Simulation summary

[r²SCAN+rVV10] Re(0001) with 3.8 F/nm² on the terrace, etch step *ReF + *F → ReF2(g) (the Re is an adatom, and takes F from the terrace), 1.05 nm² cell: ZPVE correction to the reaction barrier = -0.02 eV
[HSE06] oxygen atom at a regular site near the amorphous HfO2/amorphous In2O3 interface, 0.5 Å into the amorphous In2O3 from interface 2, total charge +1, reaction: O-H → H on another O, sought towards the channel's middle (remark: one path at one site in one model; not checked against measurements): E_a,fwd = 0.41 eV
[r2SCAN] F-43m SiGe containing 2.2×10²⁰ cm⁻³ of Bi_Si defects (0.926% of Si sites), ordered alloy, periodic array of neutral dopants, at the undoped r2SCAN lattice, no spin-orbit coupling (remark: not checked against measurements): zone-folding-corrected Fermi velocity ratio v_F(doped)/v_F(undoped band) = 0.95, Bloch spectral weight of the unfolded band at the Fermi level E_F = 94 %, Bi-derived fraction of the band at the Fermi level E_F = 3.1 %, replaced-atom character of the undoped band at the Fermi surface = 0.4 %
[PBEsol] m-hafnium dioxide, arsenic atom occupying a hafnium lattice site (As_Hf), charge -1: As–O distance (4th nearest O atom) = 2.49 angstrom, k_stretch(As–O) for the 4th nearest O = -1.5 eV/Å², As–O distance (5th nearest O atom) = 2.49 angstrom, k_stretch(As–O) for the 5th nearest O = -0.9 eV/Å², As–O distance (6th nearest O atom) = 2.49 angstrom, k_stretch(As–O) for the 6th nearest O = -1.2 eV/Å²
[HSE06-D3(BJ)//r²SCAN+rVV10] hydroxylated m-ZrO2(-111) with 4.5 × 10¹⁴ bridging OH/cm², reaction [C4H10O3P]H* + HfCl4 → [C4H10O3P]HfCl3* + HCl at a full inhibitor layer of butylphosphonic acid (bound by BuPO3H2 + OH* → PC4H10O3* + H2O; 4.5 per nm²), less one molecule per cell,, 1.33 nm² cell (remark: not checked against measurements; a chelated product may be lower; the reference layer relaxed to a lower form): overall reaction energy, separated reactants to separated products = -1.11 eV
[r2SCAN] amorphous multicomponent oxide with In, Ga and Zn cations in a mole ratio of 2:2:1, O atom (bonded to 1 In, 1 Ga and 1 Zn; 1.94 Å from the defect) at interstitial H (charge -1; as a hydroxyl; nearest metals Ga at 2.4 Å, Zn at 2.4 Å, Ga at 2.6 Å, In at 2.8 Å and Zn at 2.9 Å) (remark: such values missed their lab check; a learned potential made the glass; it may ionize in a larger cell; metals trap two of the electrons, and in HSE06 such forms are almost never as stable as charge +1): ¹⁷O quadrupole coupling constant (C_Q) = 4.26 MHz, η_Q = 0.50
[PBE0-D3(BJ)//ωB97X-D3(BJ)] gas-phase dissociative ionization e⁻ + SbPhCl2 → SbCl2 + Ph⁺ + 2 e⁻ (remark: not checked against measurements): thermochemical onset at 0 K = 11.10 eV
[ωB97M-V/SMD//B3LYP-D4] fourth transition state in the aqueous cleavage of the Si-N bond of Si(OH)2F-NHSiH3 (a cluster model of silicon nitride) by OH⁻, 3 further explicit waters, etchant at 1 mol/L, associative path; at this point: Si-N breaks: Wiberg bond order between the central Si and the leaving N = 0.22, IAO partial charge of the central Si = 1.88 e, net atomic charge of the leaving N from IAO population analysis = -0.97 e
[ωB97M-V//ωB97X-D3(BJ)] gas-phase dissociation Ta(O)Me⁺ → TaMe⁺ + O (remark: not checked against measurements): 0 K dissociation energy = 7.44 eV
[HSE06-D3//r²SCAN+rVV10] N2H4 adsorbed on hydroxylated hexagonal La2O3(0001), with 10.0 OH per nm², coverage 0.83 per nm², intact (remark: not checked against measurements; distant slab atoms move, so it may depend on the cell's size; one of several forms of this termination; the surface is metastable, as it has a lower form; a bond of the surface opens): adsorption energy (negative if bound) = -1.04 eV
[r²SCAN ΔSCF on r²SCAN+rVV10 geometries] OH-terminated α-cristobalite SiO2(101) bearing 4.9 single Si–OH groups per square nanometer, O atom (bonded to C and Al) of intact adsorbed Al(OMe)3, coverage 0.61 per nm² (remark: its lab check passed, but had no case like this): O 1s XPS peak position on a binding-energy scale zeroed at the adsorbate-free surface's vacuum level and calibrated with one measured line = 536.78 eV, oxygen 1s core-electron binding energy shift (ΔCEBE) from the same level in the substrate = -1.19 eV, initial-state contribution to the substrate-referenced oxygen 1s binding-energy shift = -1.51 eV, final-state component of the O 1s CLS (referenced to the substrate line) = 0.32 eV
[binary-encounter-Bethe (BEB) theory on Hartree-Fock orbitals with an ωB97M-V threshold] gaseous GaCl(OEt), name: chloro(ethoxo)gallium (remark: not checked against measurements): electron-impact ionisation rate coefficient for Maxwellian electrons at kT = 2 eV = 2.6e-16 m³/s, electron-impact ionisation rate coefficient for Maxwellian electrons at kT = 3 eV = 2.2e-15 m³/s, electron-impact ionisation rate coefficient for Maxwellian electrons at kT = 5 eV = 1.5e-14 m³/s, electron-impact ionisation rate coefficient for Maxwellian electrons at kT = 10 eV = 8.1e-14 m³/s
[PBE0-D3(BJ)//ωB97X-D3(BJ)] gas-phase DEA reaction MgClBr + e⁻ → MgBr + Cl⁻ (remark: not checked against measurements): thermochemical onset at 0 K = 1.06 eV
[PBE0-D3(BJ)//ωB97X-D3(BJ)] gas-phase dissociative electron attachment e⁻ + SeMe(SiH3) → SeMe⁻ + SiH3 (remark: not checked against measurements): thermochemical onset at 0 K = 1.43 eV
[PBE0-D3(BJ)//ωB97X-D3(BJ)] gas-phase DEA reaction WCl5(C2H4) + e⁻ → WCl4(C2H4) + Cl⁻ (remark: not checked against measurements; a ground state's spin is unsure): thermochemical onset at 0 K = -1.03 eV
[LAK with a full core hole on r²SCAN geometries] amorphous In-Ga mixed oxide with a molar In-to-Ga ratio of 3:1, O atom (neighbours In at 2.11 Å (which has 4 O), In at 2.19 Å (6 O), In at 2.27 Å (6 O), In at 2.45 Å (5 O); 2.59 Å from the defect) at an O vacancy (charge +2; the missing O was bonded to 3 In; nearest metals In at 2.3 Å, In at 2.5 Å, In at 2.6 Å, In at 2.6 Å and Ga at 3.5 Å) (remark: such values missed their lab check; a learned potential made the glass): O K-edge absorption onset shift relative to the same atom without the defect = -0.78 eV, centre-of-gravity shift of the O K-edge absorption spectrum with respect to the same atom in the defect-free cell = -0.36 eV